Computed values

gas-phase ligand exchange Ru(CH2CHCH2)2(cod) + SiH3N(CH3)2 → Ru(CH2CHCH2)(N(CH3)2)(cod) + SiH3CH2CHCH2, cod: 1,5-cyclooctadiene by PBE0-D3(BJ)//ωB97X-D3(BJ) (remark: not checked against measurements; part of the path wasn't followed, so the barrier may be higher) -> enthalpy change from the separated reactants to the singlet activated complex at 298 K 179.0 kJ mol⁻¹